Calculated properties

crystal, space group, functional, result, expt.
tetragonal NiPtAl4 intermetallic, I41/amd, DFT-r2SCAN, magnetic moment 0.00 μB per atom, -
orthorhombic Cr3Rb2Te2S2, Fmm2, r2SCAN+rVV10, formation energy -0.83 eV per atom, -
ScWO4, P21, r2SCAN+U, spin polarisation of a current along its best direction 0.0 %; largest altermagnetic splitting 0.00 eV; mean altermagnetic splitting 0.000 eV; lead of the best altermagnetic order over the best other -33.6 meV per magnetic atom, -
Ca2Pd6Ge, Fm-3m, DFT-r2SCAN, volume 18.0 Å³ per atom, -
tetragonal MnGaGe (manganese gallium germanide), P4/nmm, DFT-r2SCAN, density 6.75 g/cm³; cohesive energy 3.43 eV/atom; states at Fermi level 0.432 per eV per atom, -
tetragonal Li2SiN2, I-42d, DFT-r2SCAN, formation energy -1.07 eV per atom, -
cubic Sr2SbI, Fd-3m, DFT-HSE06, calculated band gap 1.70 eV, -
monoclinic Li4SbS2I3, P21, DFT-HSE06, calculated least direct gap 2.88 eV, -
hexagonal lanthanum oxide, P-3m1, DFT-PBE, density 6.50 g/cm³; energy above competing phases 24 meV/atom; cohesive energy 6.96 eV/atom, "density 6.51 g/cm³ (approximate), cohesive energy 7.0141 eV per atom (0 K)"
monoclinic RhTe4 (rhodium telluride), P21/c, r2SCAN+rVV10, formation energy -0.26 eV per atom, -
tetragonal BaSrAu4O4 (barium strontium gold oxide), I-4m2, "an optimally tuned hybrid (PBE-based, with a spin-orbit correction)", "calculated excess of the least direct gap over the band gap, by the optimally tuned hybrid 0.00 eV", -
orthorhombic calcium ferrate(IV), -, r2SCAN+U, volume 10.7 Å³ per atom, -
tetragonal Li5Mg2Ge (lithium magnesium germanide), P4/mmm, DFT-HSE06, calculated band gap 0.00 eV, -
orthorhombic CuRbSb2Se3S, Cmcm, r2SCAN+rVV10, shear modulus 20.1 GPa; Young's modulus 52.4 GPa, -
Mg2Nb2C, P-3m1, DFT-r2SCAN, shear modulus 63 GPa; Young's modulus 156 GPa, -
RbEuO2, R-3m, DFT-r2SCAN, calculated least direct gap 0.57 eV, -